We ran r2SCAN on wolfram (W) in Im-3m, #229 (in hydrostatic tension) and found that its stress under hydrostatic tension at 0.8% mean linear strain is 7.37 GPa, its stress under hydrostatic tension at 2% mean linear strain is 17.0 GPa, its stress under hydrostatic tension at 4% mean linear strain is 29.7 GPa, its stress under hydrostatic tension at 6% mean linear strain is 39.0 GPa, its stress under hydrostatic tension at 8% mean linear strain is 45.5 GPa and its stress under hydrostatic tension at 10% mean linear strain is 49.9 GPa.
We ran PBEsol on gallium mononitride (GaN) in P63mc, #186 (wurtzite structure, in hydrostatic tension) and found that its stress under hydrostatic tension at 0.8% mean linear strain is 4.27 GPa, its stress under hydrostatic tension at 2% mean linear strain is 9.83 GPa, its stress under hydrostatic tension at 4% mean linear strain is 17.1 GPa, its stress under hydrostatic tension at 6% mean linear strain is 22.3 GPa, its stress under hydrostatic tension at 8% mean linear strain is 25.8 GPa and its stress under hydrostatic tension at 10% mean linear strain is 28.2 GPa.
We ran PBEsol on aluminium nitride (AlN) in P63mc, #186 (wurtzite structure, in hydrostatic tension) and found that its stress under hydrostatic tension at 0.8% mean linear strain is 4.59 GPa, its stress under hydrostatic tension at 2% mean linear strain is 10.6 GPa, its stress under hydrostatic tension at 4% mean linear strain is 18.8 GPa, its stress under hydrostatic tension at 6% mean linear strain is 24.9 GPa, its stress under hydrostatic tension at 8% mean linear strain is 29.4 GPa and its stress under hydrostatic tension at 10% mean linear strain is 32.5 GPa.
When carborundum (SiC) in P63mc, #186 (4H polytype, in hydrostatic tension) is calculated with RPBE, the stress under hydrostatic tension at 12% mean linear strain is 34.4 GPa, the stress under hydrostatic tension at 14% mean linear strain is 35.2 GPa, the stress under hydrostatic tension at 16% mean linear strain is 35.3 GPa and the stress under hydrostatic tension at 18% mean linear strain is 34.9 GPa.
When Si in Fd-3m (in hydrostatic tension) is calculated with PBEsol, the stress under hydrostatic tension at 0.8% mean linear strain is 2.12 GPa, the stress under hydrostatic tension at 2% mean linear strain is 4.89 GPa, the stress under hydrostatic tension at 4% mean linear strain is 8.53 GPa, the stress under hydrostatic tension at 6% mean linear strain is 11.1 GPa, the stress under hydrostatic tension at 8% mean linear strain is 12.9 GPa and the stress under hydrostatic tension at 10% mean linear strain is 14.1 GPa.
We ran r2SCAN on trisilicon tetranitride (Si3N4) in P63/m, #176 (β-Si3N4-type structure, in hydrostatic tension) and found that its stress under hydrostatic tension at 12% mean linear strain is 43.4 GPa, its stress under hydrostatic tension at 13% mean linear strain is 43.9 GPa and its stress under hydrostatic tension at 13.5% mean linear strain is 43.7 GPa.
We ran RPBE on Ta in Im-3m (in hydrostatic tension) and found that its stress under hydrostatic tension at 0.8% mean linear strain is 4.28 GPa, its stress under hydrostatic tension at 2% mean linear strain is 9.96 GPa, its stress under hydrostatic tension at 4% mean linear strain is 17.7 GPa and its stress under hydrostatic tension at 6% mean linear strain is 23.5 GPa.
We ran r2SCAN on silicon(IV) oxide (SiO2) in P3121, #152 (α-quartz structure, in hydrostatic tension) (remark: the structure may change to another form before the highest stress) and found that its stress under hydrostatic tension at 4% mean linear strain is 5.03 GPa, its stress under hydrostatic tension at 4.2% mean linear strain is 5.97 GPa, its stress under hydrostatic tension at 4.5% mean linear strain is 6.90 GPa, its stress under hydrostatic tension at 5% mean linear strain is 8.70 GPa, its stress under hydrostatic tension at 6% mean linear strain is 12.0 GPa and its stress under hydrostatic tension at 8% mean linear strain is 17.7 GPa.
When hafnium(IV) oxide (HfO2) in P21/c, #14 (baddeleyite structure, axes a < b < c, β = 100°, in hydrostatic tension) is calculated with r2SCAN, the stress under hydrostatic tension at 0.8% mean linear strain is 4.86 GPa, the stress under hydrostatic tension at 1.4% mean linear strain is 8.40 GPa, the stress under hydrostatic tension at 1.7% mean linear strain is 10.0 GPa, the stress under hydrostatic tension at 2% mean linear strain is 11.6 GPa, the stress under hydrostatic tension at 2.5% mean linear strain is 13.6 GPa and the stress under hydrostatic tension at 3% mean linear strain is 14.6 GPa.
We ran r2SCAN on moly disilicide (MoSi2) in I4/mmm, #139 (C11b structure, in hydrostatic tension) and found that its stress under hydrostatic tension at 12% mean linear strain is 32.7 GPa and its stress under hydrostatic tension at 14% mean linear strain is 32.0 GPa.
We ran PBEsol on GaAs in F-43m (in hydrostatic tension) and found that its stress under hydrostatic tension at 0.8% mean linear strain is 1.56 GPa, its stress under hydrostatic tension at 2% mean linear strain is 3.57 GPa, its stress under hydrostatic tension at 4% mean linear strain is 6.16 GPa, its stress under hydrostatic tension at 6% mean linear strain is 7.97 GPa, its stress under hydrostatic tension at 8% mean linear strain is 9.23 GPa and its stress under hydrostatic tension at 10% mean linear strain is 10.0 GPa.
When LiTaO3 in R3c (LiNbO3-type structure, in hydrostatic tension) is calculated with PBEsol, the stress under hydrostatic tension at 8% mean linear strain is 10.0 GPa.
When NiAl in Pm-3m (in hydrostatic tension) is calculated with r2SCAN (remark: past the first instability in r2SCAN), the stress under hydrostatic tension at 10% mean linear strain is 27.1 GPa, the stress under hydrostatic tension at 12% mean linear strain is 28.6 GPa, the stress under hydrostatic tension at 14% mean linear strain is 29.3 GPa, the stress under hydrostatic tension at 16% mean linear strain is 29.4 GPa, the stress under hydrostatic tension at 18% mean linear strain is 29.0 GPa and the stress under hydrostatic tension at 20% mean linear strain is 28.4 GPa.
When aluminium (Al) in Fm-3m, #225 (in hydrostatic tension) is calculated with r2SCAN, the stress under hydrostatic tension at 12% mean linear strain is 13.6 GPa, the stress under hydrostatic tension at 14% mean linear strain is 13.5 GPa and the stress under hydrostatic tension at 16% mean linear strain is 13.3 GPa.
When molybdenum (Mo) in Im-3m, #229 (in hydrostatic tension) is calculated with r2SCAN (remark: past the first instability in r2SCAN), the stress under hydrostatic tension at 18% mean linear strain is 44.9 GPa and the stress under hydrostatic tension at 20% mean linear strain is 43.9 GPa.
When WSi2 in I4/mmm (C11b structure, in hydrostatic tension) is calculated with RPBE, the stress under hydrostatic tension at 0.8% mean linear strain is 4.78 GPa, the stress under hydrostatic tension at 2% mean linear strain is 11.0 GPa, the stress under hydrostatic tension at 4% mean linear strain is 19.1 GPa, the stress under hydrostatic tension at 6% mean linear strain is 24.8 GPa and the stress under hydrostatic tension at 8% mean linear strain is 28.7 GPa.
We ran PBEsol on aluminum(III) oxide (Al2O3) in R-3c, #167 (corundum-type structure, in hydrostatic tension) (remark: past the first instability in r2SCAN) and found that its stress under hydrostatic tension at 10% mean linear strain is 38.6 GPa, its stress under hydrostatic tension at 11% mean linear strain is 39.4 GPa, its stress under hydrostatic tension at 12% mean linear strain is 39.7 GPa, its stress under hydrostatic tension at 13% mean linear strain is 39.3 GPa and its stress under hydrostatic tension at 14% mean linear strain is 37.6 GPa.